{"compound": "indium bismuth phosphide In2BiP", "space_group": "#122", "method": "HSE06 with spin-orbit coupling", "Eg,dir − Eg (HSE06+SOC) [eV]": 0.04, "Eg(HSE06) − Eg(HSE06+SOC) [eV]": -0.06}
{"compound": "sodium magnesium indium telluride NaMg2InTe4", "space_group": "#121", "method": "HSE06", "theoretical Eg (direct) [eV]": 2.68, "theoretical band gap with SOC [eV]": 2.40}
{"compound": "LiAs3O8", "space_group": "#12", "system": "H_i defect", "method": "the study of a defect in DD-RSH-CAM (with r2SCAN+rVV10's lattice and size correction)", "E_f(H_i⁺) at the VBM (DD-RSH-CAM, relative to H2 gas) [eV]": -3.23}
{"compound": "cesium zinc cobalt telluride CsZnCoTe3", "space_group": "#20", "method": "r2SCAN+rVV10", "magnetization M [μB per atom]": 0.00}
{"compound": "ZnAl2O4 spinel", "space_group": "Fd-3m", "system": "(100) surface, another cut", "method": "r²SCAN", "remark": "may be polar", "surface energy per unit area [J m⁻²]": 2.29}
{"compound": "lanthanum tungsten oxide La6WO12", "space_group": "#148", "method": "r2SCAN+rVV10", "calculated density [g cm⁻³]": 6.66, "energy relative to competing phases [meV atom⁻¹]": -9, "energy of cohesion [eV per atom]": 7.11}
{"compound": "bismuth platinum oxide Bi2PtO4", "space_group": "#64", "method": "r2SCAN+D4", "ΔEf [eV per atom]": -0.84}
{"compound": "CdZnBe2O4", "space_group": "Pc", "method": "a search for surface states (r2SCAN)", "theoretical energy range of the band gap covered by surface states [eV]": 0.22, "theoretical extension of filled surface states into the gap from the valence band edge [eV]": 0.12, "theoretical intrusion of empty surface bands into the bulk gap [eV]": 0.10}
{"compound": "Ca5GdF12", "space_group": "R32", "method": "r²SCAN", "calculated density [g cm⁻³]": 4.02, "energy relative to competing phases [meV atom⁻¹]": 185, "N(EF) [per eV per atom]": 0.45}
{"compound": "Co4VN5", "space_group": "I-4", "method": "r²SCAN", "largest atom-resolved magnetic moment [μB]": 1.69, "Js [T]": 0.00, "absolute DOS spin polarization at EF [%]": 0.00, "energetic preference for ferromagnetism over the lowest-lying alternative ordering [meV per magnetic atom]": -55}
{"compound": "barium tantalum oxide Ba7Ta8O24", "space_group": "#164", "method": "r²SCAN", "shear elastic modulus [GPa]": 78, "modulus of elasticity [GPa]": 201}
{"compound": "Ba15Lu15ScIr4O45", "space_group": "#1", "method": "r²SCAN", "calculated density [g cm⁻³]": 8.39, "energy relative to competing phases [meV atom⁻¹]": 39, "energy of cohesion [eV per atom]": 6.32}
{"compound": "protactinium iron boride PaFe4B", "space_group": "#191", "method": "r²SCAN", "average volume per atom [Å3/atom]": 13.0}
{"compound": "Cu6IrO8", "space_group": "C2/m", "method": "r²SCAN", "calculated density [g cm⁻³]": 7.37, "energy relative to competing phases [meV atom⁻¹]": 148, "energy of cohesion [eV per atom]": 4.21, "N(EF) [per eV per atom]": 0.32}
{"compound": "GeTa2O6", "space_group": "C2/c", "method": "r2SCAN+rVV10", "calculated density [g cm⁻³]": 7.74, "energy relative to competing phases [meV atom⁻¹]": 39, "energy of cohesion [eV per atom]": 6.92}
{"compound": "Sc4Ti4TeO16", "space_group": "#2", "method": "r²SCAN", "shear elastic modulus [GPa]": 53, "modulus of elasticity [GPa]": 139}
{"compound": "lithium lanthanum bismuth telluride Li2LaBiTe", "space_group": "#166", "method": "r2SCAN+D4", "theoretical band gap [eV]": 1.52}
{"compound": "Sr4LaBiTe4", "space_group": "I4/m", "method": "r2SCAN+rVV10", "ΔEf [eV per atom]": -1.85}
{"compound": "MoTeO6", "space_group": "Pc", "method": "r²SCAN", "bulk elastic modulus [GPa]": 80}
{"compound": "RuInGa2", "space_group": "P42/mnm", "system": "(112) surface", "method": "r2SCAN+rVV10", "surface energy per unit area [J m⁻²]": 1.44}
{"compound": "Ni2MnRe2TeO14", "space_group": "P-31c", "method": "r2SCAN+U+rVV10", "average volume per atom [Å3/atom]": 12.5}
{"compound": "CuAl2BO6", "space_group": "#62", "method": "r2SCAN+U", "ΔEf [eV per atom]": -2.46}
{"compound": "sodium platinum silicide NaPt4Si3", "space_group": "#123", "method": "r²SCAN", "magnetization M [μB per atom]": 0.00}
{"compound": "cesium protactinium oxide CsPaO3", "space_group": "#221", "method": "r2SCAN, harmonic", "lowest Γ-point optical phonon frequency (r2SCAN, negative if imaginary) [cm⁻¹]": 111, "r2SCAN frequency of the highest-lying Γ phonon before the LO-TO correction [cm⁻¹]": 326, "ω_min at cell-doubling q-points (r2SCAN, negative if imaginary) [cm⁻¹]": 78, "r2SCAN most negative phonon frequency (0 if no imaginary modes) [cm⁻¹]": 0, "maximum phonon frequency (r2SCAN) [cm⁻¹]": 753, "average phonon frequency (r2SCAN) [cm⁻¹]": 232}